DFT results

InGaZnO$_{4}$ in a low-density amorphous state at 4.75 g/cm³, In atom (bonded to 5 O; 3.73 Å from the defect) at interstitial H (charge +1; as a hydroxyl; nearest metals Ga at 2.4 Å, In at 2.7 Å, Zn at 2.9 Å, In at 2.9 Å and Zn at 3.2 Å) by DFT-r2SCAN (remark: not checked against measurements; a learned potential made the glass; without the cell's charged background, about 0.2 eV higher per unit of positive charge; with the core hole its sign may differ) -> initial-state In 1s binding-energy shift (relative to its element's mean in the defect-free film) -0.13 eV, initial-state In 1s binding-energy shift (relative to the same atom without the defect) 0.19 eV